DFT results

With MACE-MPA-0 (machine-learned potential), we obtain for rhombohedral Si$_5$GeSn$_4$ (R3m, rhombohedral) a Hill shear modulus of 23.64 GPa, a modulus of elasticity (Hill average) of 63.39 GPa, an elastic stiffness coefficient c$_{11}$ of 98.67 GPa, an elastic stiffness coefficient c$_{12}$ of 50.49 GPa, an elastic stiffness coefficient c$_{13}$ of 45.59 GPa and an elastic stiffness coefficient c$_{33}$ of 116.5 GPa.
Calculations on orthorhombic CGeSi$_4$ (Imm2, orthorhombic) with r2SCAN meta-GGA yield a polycrystalline transverse sound velocity of 4.967 km/s and an elastic-constant Debye temperature T$_D$ of 638.7 K.
Calculations on zincblende SiGe with DFT-LDA yield an atomic volume of 20.8 Å³ per atom.
With DFT-LDA, we obtain for Ta6SeS (Pm-3) an E$_{form}$ of -0.07 eV atom⁻¹.
With MACE-MPA-0 (machine-learned potential), we obtain for Y2Si2O7 (Fd-3m) (remark: without LO-TO splitting) a highest phonon wavenumber at q = 0 (without LO–TO splitting) of 738 cm^-1.
When Al0.5Ga0.5As (alloy, F-43m) is measured, the thermal conductivity is 11 W/(m K) (alloy). With DFT (PBEsol), we obtain for CuPt-ordered GaAlAs2 (R3m) a lowest optical phonon frequency at Γ (imaginary shown as negative) of 63.08 cm^-1, a direction-averaged lattice contribution to the thermal conductivity at 300 K of 34.96 W/mK, a κ$_L$ (⊥ c, 300 K) of 36.38 W/mK, a lattice thermal conductivity in the c direction at 300 K of 32.10 W/mK and an isotopically pure lattice thermal conductivity κ$_{pure}$ at 300 K, averaged over x, y and z of 35.41 W/mK.
Calculations on tetragonal BiSO (I4/mmm, tetragonal) with SG4 (remark: doubtful: the gap is so narrow that the bands may be inverted) yield an electron effective mass of 0.33 mₑ.
Calculations on rhombohedral Ti$_2$NbV$_3$N$_6$ (R3, rhombohedral) with PET-OMat-S (machine-learned potential) yield an E$_{form}$ of -1.17 eV atom⁻¹.
Calculations on orthorhombic Cd$_3$Pd$_3$Zn$_2$ (Immm, orthorhombic) with HISS yield an electronic DOS in a window of about ±0.4 eV centered on the Fermi energy of 0.219 states/eV per atom.
With PBEsol+DMFT, we obtain for tetragonal NbAu$_4$ (I4/m, tetragonal) (uniaxial [001] strain of -2.4%) a calculated band gap E$_g$ of 0.00 eV.
With TM, we obtain for orthorhombic Li$_2$MgCl$_4$ (Cmmm, orthorhombic) an atomic volume of 18.7 Å³ per atom.
With DFT (PBEsol), we obtain for Na2YSbTe4 (P2/m) a calculated band gap E$_g$ of 0.94 eV.